HISS run on N_O defect in amorphous InGaZnO4 with a low mass density of 5.24 g cm⁻³, at an O site originally bonded to Ga at 1.81 Å, Ga at 1.86 Å, Zn at 2.00 Å, Fermi level at the conduction band minimum, against ½N2 and ½O2 (remark: a learned potential made the glass; not checked against measurements, and a related check on crystals missed; one site in one model; includes a lasting rearrangement of the glass) finished: E_form, charge state +1 = 6.84 eV
RPBE//rev-vdW-DF2 run on SiI2CH2CHCH2 adsorbed on NiSi(111) exposing both Ni and Si atoms (remark: the same calculation in rev-vdW-DF2 missed its lab check) finished: formation energy relative to CH4(g), SiH4(g), HI(g) and H2(g) = 0.88 eV
DFT-r2SCAN run on N on O's site in amorphous In-Ga oxide (In:Ga = 1:2), at an O site originally bonded to Ga at 1.81 Å, Ga at 1.86 Å, In at 2.06 Å, Fermi level at the conduction band minimum, against ½N2 and ½O2 (remark: a learned potential made the glass; not checked against measurements, and a related check on crystals missed; one site in one model) finished: E_form, charge state +1 = 5.68 eV, E_form, charge state -1 = 4.21 eV
optB88-vdW//rev-vdW-DF2 run on atomic H adsorbed on Mo(110) precovered with 10.7 F per nm², 1.12 nm² cell (remark: the same calculation in rev-vdW-DF2 missed its lab check on clean surfaces; the layer has a lower arrangement that the search missed) finished: E_f [reference species: H2(g)] = -0.53 eV, ΔΔE_ads vs. clean surface (positive = weaker binding) = 0.14 eV
rev-vdW-DF2 run on Sc(cyclo[C(CH2)CHCHCHCH])(MeCp) adsorbed on Al/Sc-terminated Al3Sc(111) (remark: this method missed its lab check) finished: formation energy E_f with respect to solid scandium and gaseous CH4 and H2 = 9.43 eV
rev-vdW-DF2 run on CHNH adsorbed on Si-terminated C54-TiSi2(111) (remark: this method missed its lab check) finished: formation energy (gas-phase references: CH4, NH3, H2) = 1.01 eV
rev-vdW-DF2 run on CHCHCCCHCHCC adsorbed on Al/Ir-terminated IrAl(110) (remark: this method missed its lab check) finished: E_form using CH4 gas and H2 gas as references = 10.15 eV
HISS run on single oxygen vacancy near the interface between (100)-oriented orthorhombic Hf0.5Zr0.5O2 and the amorphous SiO2 beneath it, 5.7 Å into the orthorhombic Hf0.5Zr0.5O2 from interface 2, at a site bonded to 2 Hf + 1 Zr, Fermi level at the VBM of orthorhombic Hf0.5Zr0.5O2, against O2 molecules (remark: one site in one model; the defect moves or rebonds away from this site; not checked against measurements) finished: E_form(q = +2) = -3.73 eV
RPBE//rev-vdW-DF2 run on Ta(CH3OH)(CH3O)2(NH2) on N-terminated ε-TaN(10-11) (remark: the same calculation in rev-vdW-DF2 missed its lab check) finished: E_f [Ta(s)/CH4(g)/H2O(g)/NH3(g)/H2(g) references] = 0.70 eV
DFT-HSE06 run on an O vacancy near the interface of Al2O3 on Al0.25Ga0.75N(0001), 1.1 Å into the amorphous Al2O3 from interface 1, the Ga face, (0001), of Al0.25Ga0.75N against Al2O3, at a site bonded to 2 Al + 1 Ga, Fermi level at the VBM of Al0.25Ga0.75N, against O2 molecules (remark: one site in one model; not checked against measurements) finished: E_form(q = +1) = 2.93 eV, E_form(q = 0) = 5.52 eV
optB88-vdW//rev-vdW-DF2 run on CH3O adsorbed on Si-terminated MnP-type RhSi(011) (axes b < a < c) (remark: the same calculation in rev-vdW-DF2 missed its lab check) finished: formation energy (gas-phase references: CH4, H2O, H2) = -0.30 eV
HSE06 (relaxed in HSE06) run on interstitial O2 molecule in amorphous In-Ga-Zn oxide (In:Ga:Zn = 4:2:3), at a site beside a void where it rests at charge 0 as a triplet O2 molecule, with O bonded to no metal, and O bonded to In at 2.59 Å, Fermi level at the conduction band minimum, against O2 gas (remark: a learned potential made the glass; not checked against measurements, and a related check on crystals missed; without dispersion; one site in one model; includes a lasting rearrangement of the glass) finished: E_form, charge state -1 = 0.20 eV
optB88-vdW//rev-vdW-DF2 run on AlFI adsorbed on RhAl(110) exposing both Al and Rh atoms (remark: the same calculation in rev-vdW-DF2 missed its lab check; a pose with a barely broken bond is lower; some starts fell apart, so it may be short-lived) finished: reaction energy to form it from solid aluminum and gaseous HF, HI and H2 = -4.39 eV
rev-vdW-DF2 run on CH2CHC(O)CHCCC on the (211) surface of iridium (remark: this method missed its lab check) finished: formation energy (gas-phase references: CH4, H2O, H2) = 7.09 eV
optB88-vdW//rev-vdW-DF2 run on Al(N(CH3)3) on the Al/Co-terminated CoAl(110) surface (remark: the same calculation in rev-vdW-DF2 missed its lab check) finished: reaction energy to form it from solid aluminum and gaseous CH4, NH3 and H2 = 0.52 eV
DFT-HSE06 run on interstitial hydrogen near the interface between amorphous SiO2 and amorphous InGaZnO4 in model 2, 2.0 Å into the amorphous SiO2 from interface 2, bonded to 1 O at charge +1, bonded to 1 Ga + 1 In at charge -1, Fermi level at the VBM of amorphous InGaZnO4, against H2 molecules (remark: one site in one model; its depth differs with its charge; not checked against measurements) finished: E_form(q = -1) = 3.63 eV
rev-vdW-DF2 run on SiF2I adsorbed on Si-terminated NiSi2(111) (remark: this method missed its lab check) finished: formation energy relative to HF(g), SiH4(g), HI(g) and H2(g) = -3.95 eV
HISS run on oxygen vacancy near the SiO2/Si(001) interface, 5.4 Å into the amorphous SiO2 from interface 2, at a site bonded to 2 Si, Fermi level at the VBM of Si, against O2 molecules (remark: one site in one model; not checked against measurements) finished: E_form(q = 0) = 5.17 eV
DFT-HSE06 run on O interstitial in amorphous In-Zn-O (In:Zn = 1:2), at a site where it rests at charge 0 as a peroxide ion, with O bonded to Zn at 1.95 Å, Zn at 2.30 Å, In at 2.31 Å, and O bonded to Zn at 1.93 Å, Zn at 2.11 Å, Zn at 2.41 Å, Fermi level at the conduction band minimum, against ½O2 (remark: a learned potential made the glass; not checked against measurements, and a related check on crystals missed; a single hole may be bound too weakly; one site in one model) finished: E_form, charge state -1 = 0.22 eV
HISS run on nitrogen incorporated in place of oxygen in an amorphous Ga-Zn-O network (Ga-to-Zn ratio of 1 to 1), at an O site originally bonded to Ga at 1.79 Å, Zn at 1.90 Å, Zn at 1.95 Å, Fermi level at the conduction band minimum, against ½N2 and ½O2 (remark: a learned potential made the glass; not checked against measurements, and a related check on crystals missed; one site in one model) finished: E_form, charge state -1 = 3.33 eV
optB88-vdW//rev-vdW-DF2 run on CH3C(O)CHC(CH2)O adsorbed on Rh(111) precovered with 23.5 B per nm², 1.57 nm² cell (remark: the same calculation in rev-vdW-DF2 missed its lab check on clean surfaces; the surface itself rearranges; the layer has a lower arrangement that the search missed; the search may have missed a lower arrangement of the layer) finished: formation energy (gas-phase references: CH4, H2O, H2) = 2.25 eV
RPBE//rev-vdW-DF2 run on MoBr on Mo/N-terminated β-Mo2N(001) (remark: the same calculation in rev-vdW-DF2 missed its lab check) finished: formation energy E_f with respect to solid molybdenum and gaseous HBr and H2 = -0.16 eV
RPBE//rev-vdW-DF2 run on N(CH3)2 adsorbed on the Al-terminated Al3Ti(110) surface (remark: the same calculation in rev-vdW-DF2 missed its lab check) finished: formation energy (gas-phase references: CH4, NH3, H2) = 1.78 eV
rev-vdW-DF2 run on cyclo[CH(SiI)CHCHCHCH](ads) on TaSi2(10-12), Si-terminated (remark: this method missed its lab check) finished: formation energy relative to HI(g), SiH4(g), CH4(g) and H2(g) = 3.55 eV
optB88-vdW//rev-vdW-DF2 run on CH2C(CH2)O on the (111) surface of platinum (remark: the same calculation in rev-vdW-DF2 missed its lab check) finished: formation energy (gas-phase references: CH4, H2O, H2) = 2.61 eV
rev-vdW-DF2 run on cyclo[CH(O)CH2CH2CHCHCH](ads) on Ru(10-15) (remark: this method missed its lab check) finished: formation energy (gas-phase references: H2O, CH4, H2) = 4.05 eV
HSE06 (relaxed in HSE06) run on F_O in amorphous In-Ga-Zn-O (In:Ga:Zn = 3:1:2), at an O site originally bonded to Zn at 1.96 Å, Zn at 2.05 Å, In at 2.11 Å, In at 2.31 Å, Fermi level at the conduction band minimum, against ½F2 and ½O2 (remark: a learned potential made the glass; not checked against measurements; one site in one model) finished: E_form, charge state +1 = -1.40 eV, E_form, charge state -1 = 0.40 eV
DD-PBE0 run on O interstitial in amorphous Ga-Zn-O (Ga:Zn = 1:5), at a site where it rests at charge 0 as a peroxide ion, with O bonded to Zn at 1.93 Å, Zn at 1.95 Å, and O bonded to Zn at 1.95 Å, Ga at 1.98 Å, Fermi level at the conduction band minimum, against ½O2 (remark: a learned potential made the glass; not checked against measurements, and a related check on crystals missed; one site in one model) finished: E_form, charge state 0 = 0.84 eV, E_form, charge state -2 = -2.14 eV
DD-PBE0 run on N_O in amorphous In-Ga-Zn-O (In:Ga:Zn = 1:1:2), mean over sites, Fermi level at the conduction band minimum, against ½N2 and ½O2 (remark: a learned potential made the glass; not checked against measurements, and a related check on crystals missed; a single hole may be bound too weakly) finished: E_form, charge state 0 = 4.69 eV
RPBE//rev-vdW-DF2 run on Ru(chd) adsorbed on Al-terminated RuAl(100), chd: 1,3-cyclohexadiene (remark: the same calculation in rev-vdW-DF2 missed its lab check) finished: formation energy E_f with respect to solid ruthenium and gaseous CH4 and H2 = 6.79 eV
DFT-HSE06 run on O interstitial in 4:1:1 (In:Ga:Zn) amorphous In-Ga-Zn oxide, at a site where it rests at charge 0 as a peroxide ion, with O bonded to In at 2.10 Å, In at 2.37 Å, and O bonded to In at 2.23 Å, In at 2.28 Å, Fermi level at the conduction band minimum, against ½O2 (remark: a learned potential made the glass; not checked against measurements, and a related check on crystals missed; a single hole may be bound too weakly; one site in one model; a lower form of another sort isn't counted) finished: E_form, charge state -1 = 0.22 eV
optB88-vdW//rev-vdW-DF2 run on Mo(OH) adsorbed on Mo/Si-terminated tetragonal MoSi2(110) (remark: the same calculation in rev-vdW-DF2 missed its lab check) finished: formation energy E_f with respect to solid molybdenum and gaseous H2O and H2 = 0.26 eV